Computed values

Task: estimate the DD-r2SCANH result for B6P (space group R-3m, #166).
Answer: excess of the least direct gap over the band gap by DD-r2SCANH 0.22 eV

Task: estimate the a dielectric-dependent hybrid with spin–orbit coupling result for the BaSnO3/BiLuO3 heterojunction, strained to LaYO3 (001) (remark: this method failed a lab check: barrier for electrons).
Answer: electron barrier from the first layer into the second 1.93 eV